Calculated properties

trigonal InGa2AsSb2 (No. 156), (10-10) plane strained biaxially by -1.5%; hybrid DFT (HSE06) (remark: without LO-TO splitting); ω_max(Γ) 231 cm^-1
CrB-type molybdenum monoboride, (001) plane strained biaxially by -0.8%; HLE17; theoretical band-gap energy 0.00 eV; vs experiment: unstrained MoB (β, Cmcm): band gap = 0 eV (metallic, no gap)